Ni8Ge2P in Immm; DFT-r2SCAN; R at λ = 450 nm 46 %; R at λ = 550 nm 56 %; R at λ = 633 nm 60 %; R at λ = 650 nm 61 %
Ti4Mn5Al in P4/mmm; DFT-r2SCAN; R at λ = 450 nm 46 %; R at λ = 550 nm 44 %; R at λ = 633 nm 47 %; R at λ = 650 nm 48 %
Sr3Pd7Sb2 in P2/m; DFT-r2SCAN; R at λ = 450 nm 49 %; R at λ = 550 nm 49 %; R at λ = 633 nm 48 %; R at λ = 650 nm 48 %
La3ZrIn12 in P4/mmm; DFT-r2SCAN; R at λ = 450 nm 65 %; R at λ = 550 nm 69 %; R at λ = 633 nm 69 %; R at λ = 650 nm 69 %
NiRh3 in P4/mmm; DFT-r2SCAN; R at λ = 450 nm 76 %; R at λ = 550 nm 79 %; R at λ = 633 nm 80 %; R at λ = 650 nm 80 %
BaPt6B3 in P1; DFT-r2SCAN; R at λ = 450 nm 45 %; R at λ = 550 nm 48 %; R at λ = 633 nm 51 %; R at λ = 650 nm 51 %
YSc2ZrO in P4/mmm; DFT-r2SCAN; R at λ = 450 nm 48 %; R at λ = 550 nm 47 %; R at λ = 633 nm 52 %; R at λ = 650 nm 53 %
RhPdSn in Pnma; DFT-r2SCAN; R at λ = 450 nm 47 %; R at λ = 550 nm 54 %; R at λ = 633 nm 55 %; R at λ = 650 nm 56 %
Ba2AgAl3 in Cm; DFT-r2SCAN; R at λ = 450 nm 45 %; R at λ = 550 nm 49 %; R at λ = 633 nm 47 %; R at λ = 650 nm 48 %
ZrTi2SnC in P4/mmm; DFT-r2SCAN; R at λ = 450 nm 45 %; R at λ = 550 nm 49 %; R at λ = 633 nm 46 %; R at λ = 650 nm 46 %
Nb2V5W4 in P-1; DFT-r2SCAN; R at λ = 450 nm 55 %; R at λ = 550 nm 57 %; R at λ = 633 nm 58 %; R at λ = 650 nm 59 %
ZnGaAl in Amm2; DFT-r2SCAN; R at λ = 450 nm 86 %; R at λ = 550 nm 85 %; R at λ = 633 nm 82 %; R at λ = 650 nm 82 %